Calculated properties

indium zinc oxide (amorphous, 2 In per 1 Zn), O atom (bonded to 2 In and 2 Zn at 1.96 to 2.42 Å), non-defective cell, melt-quench realization 7 by r2SCAN (remark: such values missed their lab check; a learned potential made the glass) → electric quadrupole coupling constant C_Q of the O-17 nucleus -1.64 MHz, EFG asymmetry parameter η 0.66
gallium zinc oxide (amorphous, 1 Ga per 2 Zn), O atom (bonded to 4 Zn; 2.82 Å from the defect) at an O vacancy holding two H (charge 0; as two H on metals; the missing O was bonded to 1 Ga and 3 Zn; nearest metals Ga at 1.7 Å, Zn at 2.2 Å, Zn at 2.4 Å, Zn at 2.5 Å and Zn at 3.3 Å) by HSE06 on r2SCAN geometries (remark: such values missed their lab check; a learned potential made the glass; includes a lasting rearrangement of the glass) → electric quadrupole coupling constant C_Q of the O-17 nucleus -2.09 MHz
In-Ga-Zn oxide (amorphous, 2:3:1 metal atomic ratio), O atom (bonded to 1 In and 2 Ga; 2.84 Å from the defect) at interstitial H (charge -1; as a hydroxyl; nearest metals Ga at 2.3 Å, Ga at 2.4 Å, In at 2.7 Å, In at 2.8 Å and In at 3.0 Å) by LAK on r2SCAN geometries (remark: such values missed their lab check; a learned potential made the glass; metals trap two of the electrons, and in HSE06 such forms are almost never as stable as charge +1; includes a lasting rearrangement of the glass) → electric quadrupole coupling constant C_Q of the O-17 nucleus 4.70 MHz
In-Ga-Zn oxide (amorphous, 1:3:6 metal atomic ratio), O atom (bonded to 1 In, 1 Ga and 2 Zn at 1.96 to 2.13 Å), non-defective cell, melt-quench realization 5 by HSE06 on r2SCAN geometries (remark: such values missed their lab check; a learned potential made the glass) → electric quadrupole coupling constant C_Q of the O-17 nucleus 2.29 MHz
amorphous Ga-Zn oxide (Ga:Zn = 1:1), O atom (bonded to 1 Ga and 3 Zn; 3.08 Å from the defect) at interstitial H (charge -1; as a hydroxyl; nearest metals Ga at 2.3 Å, Zn at 2.4 Å, Zn at 2.6 Å, Zn at 2.7 Å and Zn at 2.9 Å) by LAK on r2SCAN geometries (remark: such values missed their lab check; a learned potential made the glass; metals trap two of the electrons; the sign means little, as η is near 1) → electric quadrupole coupling constant C_Q of the O-17 nucleus -1.60 MHz
amorphous In-Ga oxide (In:Ga = 2:1), O atom (bonded to 4 In; 3.56 Å from the defect) at an O vacancy (charge +2; the missing O was bonded to 4 In; nearest metals In at 2.3 Å, In at 2.3 Å, In at 2.5 Å, In at 2.7 Å and Ga at 3.8 Å) by r2SCAN (remark: such values missed their lab check; a learned potential made the glass) → electric quadrupole coupling constant C_Q of the O-17 nucleus 2.85 MHz, EFG asymmetry parameter η 0.39
gallium zinc oxide (amorphous, 5 Ga per 1 Zn), O atom (bonded to 2 Ga and 1 Zn at 1.84 to 1.97 Å), non-defective cell, melt-quench realization 3 by r2SCAN (remark: such values missed their lab check; a learned potential made the glass) → electric quadrupole coupling constant C_Q of the O-17 nucleus 5.69 MHz, EFG asymmetry parameter η 0.30
In-Ga-Zn oxide (amorphous, 1:4:1 metal atomic ratio), O atom (bonded to 1 In and 2 Ga at 1.84 to 2.39 Å), non-defective cell, melt-quench realization 3 by r2SCAN (remark: such values missed their lab check; a learned potential made the glass) → electric quadrupole coupling constant C_Q of the O-17 nucleus -5.20 MHz, EFG asymmetry parameter η 0.89